Crystal; Space group; System; Method; Remark; Result
an isolated pair of neutral Fe and Ta atoms; -; lowest electronic state found, relative to the separate atoms; scalar-relativistic r2SCAN; not checked against measurements; "pair potential V(r) at r = 0.3 Å 10391.9 eV; pair potential V(r) at r = 0.35 Å 6887.1 eV; pair potential V(r) at r = 0.4 Å 4650.9 eV; pair potential V(r) at r = 0.45 Å 3226.8 eV; pair potential V(r) at r = 0.5 Å 2302.3 eV; pair potential V(r) at r = 0.6 Å 1235.4 eV"
amorphous mixed oxide of indium, gallium and zinc in the atomic proportions 1:3:2; -; "In atom (bonded to 5 O; 2.69 Å from the defect) at an O vacancy (charge 0; the missing O was bonded to 1 In and 2 Ga; nearest metals Ga at 1.5 Å, Ga at 1.6 Å, In at 2.7 Å, Zn at 3.3 Å and In at 3.5 Å)"; LAK on r2SCAN geometries; "such values missed their lab check, which had only other elements; a learned potential made the glass"; QCC C_Q for In-115 428 MHz
TiAl; P4/mmm; N trapped at a vacancy of Al, N next to 1 Al and 4 Ti; r2SCAN meta-GGA; "run without spin, though r2SCAN would give the crystal moments; rough, from a coarse k-mesh"; Ω_rel 0.2 Å3
an isolated pair of neutral Cl and Sb atoms; -; lowest electronic state found, relative to the separate atoms; scalar-relativistic r2SCAN; not checked against measurements; "pair potential V(r) at r = 1.2 Å 66.59 eV; pair potential V(r) at r = 1.3 Å 44.17 eV; pair potential V(r) at r = 1.4 Å 28.39 eV; pair potential V(r) at r = 1.5 Å 17.43 eV; pair potential V(r) at r = 1.6 Å 9.945 eV; pair potential V(r) at r = 1.8 Å 1.589 eV"
gaseous Bi(SH)3; -; name: tris(sulfanyl)bismuth; ωB97X-D3(BJ); -; "charge on the Bi atom from Hirshfeld population analysis (HPA) 0.43 e; charge per SH group (Hirshfeld) -0.15 e"
the gas-phase dissociative ionization e⁻ + Al(nPr)Cl2 → Al(nPr)Cl + Cl⁺ + 2 e⁻; -; -; r2SCAN-D4//ωB97X-D3(BJ); not checked against measurements; thermodynamic threshold (T = 0 K) 18.04 eV
amorphous InGaZnO4 (cooled at 3 K/ps); -; "H atom (neighbours Zn at 1.62 Å (which has 3 O), Zn at 1.69 Å (4 O); nearest O at 2.44 and 2.44 Å) at interstitial H (charge -1; as H on metal; nearest metals Zn at 1.6 Å, Zn at 1.7 Å, Ga at 2.7 Å, In at 2.9 Å and In at 3.3 Å)"; HSE06 on r2SCAN geometries; "such values missed their lab check, which had only other elements; a learned potential made the glass; usually not the lowest form at this charge"; "electric quadrupole coupling constant C_Q of the ²H nucleus 0.050 MHz; electric-field-gradient (EFG) asymmetry η 0.88"
gaseous IrF6; -; N2 bath gas at 100 Pa, reactant at 10 Pa; unimolecular rate theory on CCSD(T)//PBE0-D3(BJ); the same calculation in ωB97M-V missed its lab check on main-group rates; "common logarithm of the upper bound to the total one-step unimolecular thermal decomposition rate in s⁻¹ at 100 °C -22.0; common logarithm of the upper bound to the total one-step unimolecular thermal decomposition rate in s⁻¹ at 200 °C -13.4; common logarithm of the upper bound to the total one-step unimolecular thermal decomposition rate in s⁻¹ at 300 °C -8.0; common logarithm of the upper bound to the total one-step unimolecular thermal decomposition rate in s⁻¹ at 400 °C -4.5; lower bound on the temperature at which the total one-step unimolecular decomposition rate reaches 0.01 s⁻¹ 505 °C"